{"compound": "struvite-type RbMgAsO4·6H2O", "method": "r²SCAN", "band gap Eg neglecting spin-orbit coupling (r2SCAN) [eV]": 5.10}
{"compound": "Na2YScTe4", "space_group": "P2/m", "method": "r2SCAN+rVV10", "energy offset between the first and second valence bands [eV]": 0.00}